Simulation summary

Within rev-vdW-DF2, H2 adsorbed on Al/Ir-terminated IrAl(110) precovered with 2.9 N(CH3)2 per nm² (1.02 nm² cell) is found to have a H-H bond length within the adsorbate of 0.75 Å.